First-principles data

DFT (r2SCAN) gives the 193Ir Mössbauer spectrum of Ir2YbSi2 [I4/mmm] an Ir IS vs. Ir metal of -0.05 mm/s.